Calculated properties

| Compound | Symmetry | Case | Method | Remark | net magnetic moment of the simulation cell (spin only) [μB] | Maximum atom-resolved spin moment [μB] |
|---|---|---|---|---|---|---|
| Ruddlesden–Popper Sr3Ti2O7 | I4/mmm | Ta substituting for Ti, 1 in 4 | vdW-DF-C09 | doubtful | 0.069 | 0.112 |
| Mo2Se3Te | P3m1 | V_Mo× defect (next to 3 Se and 3 Te), 24-atom host supercell | r2SCAN+rVV10 | doubtful: the moment doesn't fit the electron count, so bands are partly filled on this k-mesh | 0.745 | 0.081 |
| In2Al2P3Bi | Pm | Ge_Bi defect, site fraction 1/4 | DFT (r2SCAN) | doubtful | 0.333 | 0.031 |
| TiZrHf2O8 | Pm | Nb_Hf defect (site 1 of 2), site fraction 1/4 | revPBE | - | 1 | 0.402 |
| 2H β-GaSe | - | Ga_Se× defect, 32-atom host supercell | PBEsol+D3(BJ) | doubtful: the moment doesn't fit the electron count, so bands are partly filled on this k-mesh | 0.777 | 0.146 |
| B-Ta2O5 | - | N_O defect (site 1 of 3), doped with 5% nitrogen | vdW-DF-cx | - | 1 | 0.629 |
| VNbO5 | P1 | Hf_Nb defect, site fraction 1/4 | DFT-PBE | doubtful | 0.361 | 0.076 |
| ZrHfGe2O8 | P422 | V_Ge× defect, 24-atom host supercell | DFT-PBEsol | - | 4 | 0.556 |
| GaScO3 | R3c | N_O defect, doped with 8.33% nitrogen | DFT-PBE | - | 0.997 | 0.519 |
| ZnMg4O5 | C2/m | Li_Mg defect (site 2 of 2), doped with 8.33% lithium | DFT-PBEsol | doubtful: the moment doesn't fit the electron count, so bands are partly filled on this k-mesh | 0.670 | 0.062 |
| BN | - | Zn dopant on a B site in a sheet, in-plane ε_xx = ε_yy = +1.6%, 1/16 substitution | DFT (LDA) | - | 1 | 0.221 |
| MgSiO3 | C2/m | F_i× defect, 30-atom host supercell | DFT-PBE | doubtful | 0.500 | 0.210 |